{"compound": "ordered Cd0.6Zn0.4Te", "space_group": "Imm2", "method": "r2SCAN", "formation energy per atom [eV atom⁻¹]": -0.6}
{"compound": "Pb2CdSnS4", "space_group": "Pmm2", "method": "HSE06", "remark": "doubtful: it includes the strain energy of another functional's geometry", "formation energy per atom [eV atom⁻¹]": -0.5}
{"compound": "VRu2Si", "space_group": "P4/mmm", "method": "LDA", "formation energy per atom [eV atom⁻¹]": -0.5}
{"compound": "calcium hydride (CaH2)", "space_group": "P42/mnm", "method": "PBEsol+D3", "formation energy per atom [eV atom⁻¹]": -0.6, "measured": "CaH2 (Pnma): formation enthalpy = -186.2 kJ/mol (298 K)"}
{"compound": "Zr2As", "space_group": "I4/mmm", "method": "PET-OMat-S (machine-learned potential)", "formation energy per atom [eV atom⁻¹]": -0.9}
{"compound": "ordered InP0.25Sb0.75", "space_group": "Amm2", "method": "AM05", "remark": "doubtful: it includes the strain energy of another functional's geometry", "formation energy per atom [eV atom⁻¹]": -0.1}
{"compound": "ScMoV4", "space_group": "F-43m", "method": "MS2", "remark": "doubtful: it includes the strain energy of another functional's geometry", "formation energy per atom [eV atom⁻¹]": 0.1}
{"compound": "SrMg2BiSb", "space_group": "Cmcm", "method": "HSE06", "formation energy per atom [eV atom⁻¹]": -0.7}
{"compound": "Cu3Al3SiSe8", "space_group": "P-4", "method": "r2SCAN+SOC", "formation energy per atom [eV atom⁻¹]": -0.7}
{"compound": "BaAl2Sn2", "space_group": "I4/mmm", "method": "HSE06", "remark": "doubtful: it relaxed to a cell whose proportions differ from the given one's by over 8%", "formation energy per atom [eV atom⁻¹]": -0.3}
{"compound": "LiLa2AuO2Se2", "space_group": "P-4m2", "method": "vdW-DF-C09", "formation energy per atom [eV atom⁻¹]": -2.3}
{"compound": "Cu2InGaS4", "space_group": "I-4", "method": "LDA", "formation energy per atom [eV atom⁻¹]": -0.6}
{"compound": "IrSi2", "space_group": "Cmce", "method": "PET-OMat-S (machine-learned potential)", "formation energy per atom [eV atom⁻¹]": -0.5}
{"compound": "Gd3Pd2Rh4In3", "space_group": "Imm2", "method": "HSE06", "formation energy per atom [eV atom⁻¹]": -0.9}
{"compound": "Ti2CAs", "space_group": "R3m", "method": "HSE06", "formation energy per atom [eV atom⁻¹]": -1.0}
{"compound": "CsCdBiBr6", "space_group": "P312", "method": "SevenNet-0 (machine-learned potential)", "formation energy per atom [eV atom⁻¹]": -1.2}
{"compound": "Ca2Au", "space_group": "I4/mmm", "method": "TM", "formation energy per atom [eV atom⁻¹]": -0.4}
{"compound": "Sn5Si7", "space_group": "P3m1", "method": "r2SCAN", "formation energy per atom [eV atom⁻¹]": 0.2}
{"compound": "Ta2W3CN4", "space_group": "P3m1", "method": "HSE06", "formation energy per atom [eV atom⁻¹]": -0.6}
{"compound": "In2GaAlO6", "space_group": "P-6m2", "method": "PBEsol+D3(BJ)", "formation energy per atom [eV atom⁻¹]": -2.1}
{"compound": "Y2PdN2", "space_group": "I4/mmm", "method": "PBEsol", "formation energy per atom [eV atom⁻¹]": -1.5}
{"compound": "potassium aurate (KAuO2)", "space_group": "Cmcm", "method": "PBEsol", "formation energy per atom [eV atom⁻¹]": -0.9}
{"compound": "TaGeSi", "space_group": "C2/c", "method": "HSE06", "remark": "doubtful: it includes the strain energy of another functional's geometry", "formation energy per atom [eV atom⁻¹]": -0.3}
{"compound": "BiSF", "space_group": "P3m1", "method": "RPA@r2SCAN", "formation energy per atom [eV atom⁻¹]": -1.3}
{"compound": "Al6As5Sb", "space_group": "P-4m2", "method": "r2SCAN+rVV10", "formation energy per atom [eV atom⁻¹]": -0.5}
{"compound": "Ba2Sr2AsSe2I", "space_group": "P2/m", "method": "WC", "remark": "doubtful: it includes the strain energy of another functional's geometry", "formation energy per atom [eV atom⁻¹]": -1.7}
{"compound": "VNi", "space_group": "P4/mmm", "method": "LDA", "formation energy per atom [eV atom⁻¹]": -0.2}
{"compound": "silver aluminum selenide (AgAlSe2)", "space_group": "Pmn21", "method": "r2SCAN", "formation energy per atom [eV atom⁻¹]": -0.6}
{"compound": "HgZn2CdTe4", "space_group": "Pm", "method": "r2SCAN", "formation energy per atom [eV atom⁻¹]": -0.5}
{"compound": "Ta4Pt", "space_group": "I4/m", "method": "OFR2", "formation energy per atom [eV atom⁻¹]": -0.3}
{"compound": "KNa4CuO2Se", "space_group": "P4/mmm", "method": "HSE06", "formation energy per atom [eV atom⁻¹]": -1.2}
{"compound": "InAl3AsPSb2", "space_group": "Cm", "method": "PET-MAD-S 1.6 (machine-learned potential)", "formation energy per atom [eV atom⁻¹]": -0.3}